Within r2SCAN on HSE06 geometries, the zinc–yttrium complex (Zn_Al–Y_Al) in alpha-Al2O3 (defect charge 0, electron spin 1/2, point symmetry ~C1) is found to have a N↑ − N↓ summed over all Al atoms of -0.02 electrons, a N↑ − N↓ summed over all O atoms of 0.98 electrons, a N↑ − N↓ summed over all Y atoms of 0.01 electrons and a N↑ − N↓ summed over all Zn atoms of 0.03 electrons.